(101) surface of α-cristobalite SiO2 with a single-silanol density of 4.9 nm⁻², O atom (in C9H17N2O3Zr; bonded to 2 O) of the adsorbed product of the step O-Zr(C5H5)(NMe2)2* + O3 → O-Zr(NMe2)2(C5H5O3)* (earlier: ZrCp(NMe2)3 binds at O-H and loses NMe2 as HNMe2), coverage 0.61 per nm²; HSE06 ΔSCF on r2SCAN+rVV10 geometries (remark: its lab check passed, but had no case like this; the product may have lower forms; less sure, as electrons probably drifted into a level that the hole pulls down); BE(O 1s) relative to E_vac of the surface prior to adsorption (single-line experimental calibration) 540.51 eV; ΔEB(O 1s) relative to the substrate line 2.56 eV
OH-terminated m-HfO2(001) (7.6 bridging OH nm⁻²), O atom (bonded to C, and to Hf of the surface) of intact adsorbed HCOOH, coverage 0.95 per nm²; PBEsol ΔSCF on r2SCAN+rVV10 geometries (remark: its lab check passed, but had no case like this; at best metastable, as a reacted form is lower); BE(O 1s) relative to E_vac of the surface prior to adsorption (single-line experimental calibration) 538.20 eV; ΔEB(O 1s) relative to the substrate line 2.80 eV
hydroxylated (0001) slab of wurtzite ZnO (bridging OH: 5.6 nm⁻²), surface O atom (bonded to 2 Zn, and to Ga of the adsorbate; 0.2 Å above the adsorbate-free surface's top heavy atom) beside the adsorbed product of the step O-H* + GaCl3 → O-GaCl2* + HCl, coverage 0.92 per nm²; HSE06 ΔSCF on r2SCAN+rVV10 geometries (remark: its lab check passed, but had no case like this; the slab has an unscreened polarization field; the slab's own field lowers the top's lines by roughly 0.2 eV against the substrate's; the product may have lower forms); BE(O 1s) relative to E_vac of the surface prior to adsorption (single-line experimental calibration) 532.72 eV; ΔEB(O 1s) relative to the substrate line -0.40 eV